Calculated properties

Al2Si2P3Br3 [P31m], two-dimensional (2D) nanosheet, 4 ML | r²SCAN+D3(BJ) (remark: doubtful) | conduction band minimum below the vacuum level 4.3 eV
Ga2SiTe [I-42d] | PET-OMAD-S (machine-learned potential) | mean atomic volume 25 A^3/atom
TiIrGe(11-20) surface [P-6m2], 8.5 Å thick film | r²SCAN | density of states N(E) averaged over approximately EF ± 0.2 eV 0.944 states/eV per atom
RuCo2Ni3Al6 [Pmm2] | MACE-MPA-0 (machine-learned potential) | bulk modulus B 179 GPa
MgPd3O6 [Cmmm] | Hartree-Fock | theoretical max. energy gap near EF 9.360 eV | theoretical E_LUMO − E_HOMO 9.360 eV
Mo2GaC MAX phase [P63/mmc], Br substituting for C, 1 in 8 | r²SCAN | energy of substitution 4.1 eV
WMoSSe2Te [P3m1], neutral Se antisite on the Te site (site 1 of 2), vs. pure elements, 48 atoms/cell | LDA (remark: doubtful: it includes the strain energy of another functional's geometry) | formation enthalpy -1.0 eV
Au2AgIn2Sn [P-4m2], Bi substituting for Sn, 1 in 4 | r²SCAN+D3(BJ)-ATM | energy of substitution 0.3 eV
Y6As2PTe3 [P-1], neutral interstitial P, supercell size: 36 atoms | r²SCAN | density of states N(E) averaged over approximately EF ± 0.4 eV 0.313 states/eV per atom
alpha-Cs2CdI4 [P21/m], In substituting for Cd, 1 in 4 | r²SCAN | energy of substitution 1.1 eV
orthorhombic Cu2ZnSiS4, substitutional Te impurity at the Zn site, on 1 of 4 sublattice sites | HISS | theoretical max. energy gap near EF 2.198 eV | theoretical E_LUMO − E_HOMO 2.198 eV; vs measured: undoped Cu2ZnSiS4 (orthorhombic, wurtzite-derived, Pmn21): band gap 3.04 eV
TaW3MoN5 [P3m1], neutral W antisite on the Mo site, supercell size: 40 atoms | r²SCAN (remark: doubtful: the cells may differ in a second way, such as a distortion that only some of them made, so their differences needn't come from the stated change) | density of states N(E) averaged over approximately EF ± 0.4 eV 0.418 states/eV per atom